DFT results

* NbP in P-6m2, (11-20) surface, 8.3 Å film: DFT (LDA) work function Φ 4.3 eV
* TaWMoS6, Br_S (next to 1 Ta and 2 W) in a sheet, 1/30 substitution: DFT-r2SCAN (remark: doubtful) work function Φ 5.9 eV